Q: What does r2SCAN+rVV10 give for the (010) surface of Pb3TeO4I2 in Amm2 (8.6 Å film)?
A: The γ_surf is 0.70 J/m².

Task: estimate the HSE12s+SOC result for a (010)-oriented surface of La3O6Sc in #38 (t_film = 14.0 Å) (remark: doubtful: it includes the strain energy of another functional's geometry).
Answer: γ_surf 1.60 J/m²

Q: What does DFT-HSE06 give for a (110)-oriented surface of Cu2In2Sb in #12 (t_film = 10.5 Å) (remark: doubtful: it includes the strain energy of another functional's geometry)?
A: The γ_surf is 0.20 J/m².

Q: What does DFT (LDA) give for a (010)-oriented surface of Ga2Ge2O7 in #14 (t_film = 9.7 Å) (remark: doubtful: it includes the strain energy of another functional's geometry)?
A: The γ_surf is 1.15 J/m².

Task: estimate the TM result for a (010)-oriented surface of Hf2N2Se in #71 (t_film = 12.3 Å) (remark: doubtful: it includes the strain energy of another functional's geometry).
Answer: γ_surf 1.13 J/m²

Task: estimate the TM result for a (100)-oriented surface of GaIn5Sb6 in #5 (t_film = 6.8 Å) (remark: doubtful: it includes the strain energy of another functional's geometry).
Answer: γ_surf 0.49 J/m²

Task: estimate the DFT (LDA) result for a (11-20)-oriented surface of C3NTi3V in #160 (t_film = 6.0 Å) (remark: doubtful: it includes the strain energy of another functional's geometry).
Answer: γ_surf 3.79 J/m²

Q: What does DFT-r2SCAN give for a (10-10)-oriented surface of AuCa3Ge2Sn3 in #189 (t_film = 13.0 Å)?
A: The γ_surf is 0.54 J/m².

Task: estimate the DFT-HSE06 result for the (100) surface of Sr2ScO3F in P4/nmm (8.0 Å film).
Answer: γ_surf 0.76 J/m²

Q: What does optB88-vdW give for a (110)-oriented surface of RuSn in #221 (t_film = 18.1 Å) (remark: doubtful: it includes the strain energy of another functional's geometry)?
A: The γ_surf is 0.85 J/m².

Task: estimate the DFT-PBEsol result for a (10-10)-oriented surface of F6MgZn2 in #162 (t_film = 4.4 Å).
Answer: γ_surf 0.74 J/m²

Q: What does r2SCAN+SOC give for a (10-10)-oriented surface of AlRuZr in #189 (t_film = 14.7 Å) (remark: doubtful: it includes the strain energy of another functional's geometry)?
A: The γ_surf is 1.88 J/m².

Task: estimate the DFT-HSE06 result for a (010)-oriented surface of FK2N2 in #12 (t_film = 7.6 Å) (remark: doubtful: it includes the strain energy of another functional's geometry).
Answer: γ_surf 0.24 J/m²

Task: estimate the DFT-PBEsol result for a (100)-oriented surface of As4GaIn4N in #82 (t_film = 18.2 Å).
Answer: γ_surf 0.87 J/m²

Q: What does SCAN+rVV10 give for a (100)-oriented surface of Cd5S2Se3 in #119 (t_film = 4.2 Å) (remark: doubtful: it includes the strain energy of another functional's geometry)?
A: The γ_surf is 0.41 J/m².

Task: estimate the DFT-HSE06 result for a (11-20)-oriented surface of Ag2Cu3Pt in #160 (t_film = 6.8 Å) (remark: doubtful: it includes the strain energy of another functional's geometry).
Answer: γ_surf 1.27 J/m²

Task: estimate the HSE12 result for a (11-20)-oriented surface of CGaMo2 in #160 (t_film = 9.0 Å) (remark: doubtful: it includes the strain energy of another functional's geometry).
Answer: γ_surf 2.53 J/m²

Q: What does r2SCAN+rVV10 give for a (101)-oriented surface of BNi2Rh4Ti2 in #139 (t_film = 13.2 Å)?
A: The γ_surf is 2.71 J/m².

Task: estimate the DFT-HSE06 result for a (10-10)-oriented surface of MgS3Y2 in #164 (t_film = 9.8 Å) (remark: doubtful: it includes the strain energy of another functional's geometry).
Answer: γ_surf 1.26 J/m²

Task: estimate the DFT (LDA) result for a (101)-oriented surface of CrTi2 in #139 (t_film = 8.7 Å) (remark: doubtful: it includes the strain energy of another functional's geometry).
Answer: γ_surf 2.70 J/m²

When BaF2 (Fm-3m) is measured, the surface energy is 0.28 J/m² (single crystal, solid-vapour).
Task: estimate the PBEsol+D3 result for a (110)-oriented surface of frankdicksonite (barium difluoride) (t_film = 6.5 Å).
Answer: γ_surf 0.66 J/m²

Task: estimate the SCAN+rVV10 result for a (11-20)-oriented surface of AgSbSn2 in #166 (t_film = 6.3 Å) (remark: doubtful: it includes the strain energy of another functional's geometry).
Answer: γ_surf 0.65 J/m²

Task: estimate the DFT-PBEsol result for a (110)-oriented surface of Au2BaInSn in #129 (t_film = 4.9 Å).
Answer: γ_surf 0.67 J/m²

Task: estimate the DFT-HSE06 result for a (100)-oriented surface of Hf2NNiZn in #129 (t_film = 11.9 Å) (remark: doubtful: it includes the strain energy of another functional's geometry).
Answer: γ_surf 1.60 J/m²